With r²SCAN, we obtain for Si dangling bond back-bonded to two Si and one O near the interface of the HfO₂/SiO₂/Si(001) stack (0.6 Å into the Si from interface 1, the upper (001) face of Si against SiO2, total charge 0, reaction: Si-H + H2O → Si-OH + H2) (remark: one path at one site in one model; not checked against measurements) a ΔE_IS relative to a lone neutral passivated DB and H₂O gas of -1.64 eV and an energy at the top of the reaction barrier, taking the isolated uncharged passivated site plus H₂O in vacuum as zero of 1.63 eV.

Calculations on SiH2I2 adsorbed on Si-terminated tetragonal MoSi2(112) precovered with 12.1 O per nm² (1.24 nm² cell) with r2SCAN+rVV10//rev-vdW-DF2 (remark: the same calculation in rev-vdW-DF2 missed its lab check on clean surfaces; the surface itself rearranges; the layer has a lower arrangement that the search missed; may include a further rebuilding of the surface) yield a surface binding energy of the adsorbate, E_b (negative if bound) of -0.75 eV.